Computed values

We ran PBEsol ΔSCF on r2SCAN geometries on the vacancy–Sr complex (V_O–Sr_Zr) in monoclinic ZrO₂ (charge 0, on the O site with 3 Zr at 2.05 to 2.16 Å, atom: Zr with 6 O at 2.04 to 2.16 Å, 2.3 Å from the defect) (remark: such values missed their lab check, which had only other elements) and found that its ΔBE(Zr 3d) vs. defect-free bulk is 0.20 eV.
We ran HSE06 ΔSCF on r2SCAN geometries on the Zr–N complex (Zr_Ga–N_O) in beta-Ga₂O₃ (charge 0, on the O site with 4 Ga at 1.87 to 2.07 Å and the Ga site with 6 O at 1.94 to 2.07 Å, atom: Zr with 5 O at 2.02 to 2.23 Å and 1 N at 2.11 Å, part of the defect) (remark: such values missed their lab check, which had only other elements) and found that its ΔEB(Zr 3d) relative to Zr_Ga (q = +1) is -0.93 eV.